* CrHI [P6_3/mmc, No. 194]: DFT (PBE) cell volume per atom 23.5 Å^3/atom
* Al2AsSb [R3m], +1.5% biaxial strain in the (0001) plane: PBE+D3 lowest zone-center optical phonon frequency (negative if imaginary) 61.34 cm-1
* NbS2 [P-3m1], on the lattice of PtS2: vdW-DF-cx electronic DOS in a window of about ±0.2 eV centered on the Fermi energy 0.901 states/eV per atom, average Fermi velocity 3.194 10⁵ m/s, isotropic shear modulus μ (Hill approximation) 47.26 GPa, Hill Young's modulus E_H 123.1 GPa, single-crystal elastic constant C11 144.1 GPa, single-crystal elastic constant C12 52.03 GPa
* Ba2Si3 [Imm2, No. 44]: MACE-MPA-0 (machine-learned potential) (remark: without LO-TO splitting) highest phonon wavenumber at q = 0 (without LO–TO splitting) 418 cm-1
* VHf2IrO8 [Imm2, No. 44], at p = 10 GPa: AM05+U electronic DOS in a window of about ±0.4 eV centered on the Fermi energy 0.175 states/eV per atom
* SbGaNAs [Pmm2, No. 25]: PBE+D3(BJ) (remark: without LO-TO splitting) highest phonon wavenumber at q = 0 (without LO–TO splitting) 433 cm-1
* BNT [P4/mmm, No. 123]: SevenNet-0+D3(BJ) (machine-learned potential) cell volume per atom 11.6 Å^3/atom
* beta1-Cu3Al [Fm-3m]: LAK formation enthalpy -0.16 eV per atom; vs experiment: Cu3Al (phase not stated): formation enthalpy -16.8 kcal/mol (298 K)
* RbNaCuBr4 [I-4m2, No. 119]: revPBE (remark: doubtful: it includes the strain energy of another functional's geometry) formation enthalpy -0.96 eV per atom
* Ti2PdNiSi2 [P2_1/m, No. 11]: DFT (r2SCAN) (remark: doubtful: the average over energy may be far from the value at the Fermi level itself, and can even change the other way) electronic DOS in a window of about ±0.4 eV centered on the Fermi energy 0.454 states/eV per atom
* Mg3SeTe2 [C2/m, No. 12]: DFT (PBEsol) formation enthalpy -0.95 eV per atom
* LiCu [R-3m]: DFT (PBE) cell volume per atom 12.9 Å^3/atom